1. gas-phase reaction TaF5(C2H4) → TaF5 + C2H4: PBE0-D3(BJ) (remark: not checked against measurements) DH_298 (bond dissociation enthalpy) 36.2 kJ mol⁻¹, reaction entropy ΔS_r (298 K, 1 bar) 139 J/(mol K)